First-principles data

rev-vdW-DF2 gives an ordered monolayer of the phosphonic acid C2H7O3P (R-PO(OH)2 → RPO3H* + ½ H2, R = ethyl) on bare Au(111) (3.92 molecules per nm², 2 per cell) (remark: not checked against measurements; without the herringbone reconstruction) an energy of reaction per attached molecule starting from the unfunctionalised substrate and the gas (negative if downhill) of -0.52 eV, an area-normalised energy of reaction between the uncoated substrate and the vapour (negative when exothermic) of -2.0 eV/nm² and a φ (uncoated substrate) of 5.49 eV.

BEEF-vdW on rev-vdW-DF2 geometries predicts that an ordered monolayer of C6H6O (R-OH → RO* + ½ H2, R = phenyl) on bare Ta(110) substrate (4.35 molecules per square nanometre, with 2 in the computational cell) (remark: not checked against measurements; a ring has leant over, and binds through its carbons) has an energy of reaction per attached molecule starting from the unfunctionalised substrate and the gas (negative if downhill) of -1.94 eV.